formula; functional; result
AlHBr on Al-terminated Al3Ti(110); rev-vdW-DF2; "closest Al(ads)–Ti(surf) contact 2.61 angstrom; shortest bond from adsorbate Al to surface Al 2.64 angstrom; closest H(ads)–Al(surf) contact 1.76 angstrom; Al–Br bond length in the adsorbate 2.30 angstrom; Al–H bond length in the adsorbate 1.80 angstrom"
Al(CH3CH(CH2)CH3)F adsorbed on Al-terminated γ-TiAl(110); rev-vdW-DF2; "closest Al(ads)–Ti(surf) contact 2.67 angstrom; shortest bond from adsorbate Al to surface Al 2.74 angstrom; closest F(ads)–Al(surf) contact 1.87 angstrom; Al–C bond length in the adsorbate 1.98 angstrom; d(C–C) in the adsorbate 1.53 angstrom; Al–F bond length in the adsorbate 1.89 angstrom"